- ZrAlC2 (P4/mmm), (110) face, 6.8 Å film: GGA-PBEsol mean distance to the nearest neighbour 2.165 Å, distance between the film's outermost nuclei 4.609 Å, shortest distance between two atoms 2.044 Å
- ordered ZnS0.5Te0.5 (R3m), point defect Ga_Zn (next to 3 S and 1 Te), 7.14% Ga: RPBE net spin moment of the cell 0.926 μB, largest spin moment on one atom 0.269 μB
- CoCuSi2 (Pmc2_1): LDA density of states within about 0.4 eV of the Fermi level 0.315 states/eV per atom
- Cd8SeS3Te4 (P3m1): GGA-PBEsol density 5.512 g/cm³, mean distance to the nearest neighbour 2.614 Å, lattice constant a 8.760 Å, lattice constant c 7.185 Å, mean distance from S to its 4 nearest neighbours 2.581 Å, mean distance from Se to its 4 nearest neighbours 2.676 Å
- zinc-blende MgSe (F-43m), (110) face, 10.5 Å film: HSE06@PBE calculated smallest direct gap 3.670 eV [measured: bulk MgSe (zincblende, F-43m): band gap = 4.0 eV]
- inverse spinel MgGa2O4 (Imma), In substituting for Ga (6-fold site), 1 in 8: r²SCAN (remark: doubtful: it includes the strain energy of another functional's geometry) substitution energy 1.2 eV
- Ag3Ge (P-6m2), (11-20) face, 7.2 Å film: GGA-PBE work function 4.0 eV
- Ta5NbN6 (Cm), neutral Ta vacancy (site 1 of 4), 24-atom cell: GGA-PBE mean outward shift of the defect site's first shell of neighbours 0.073 Å, largest shift of a host atom 0.131 Å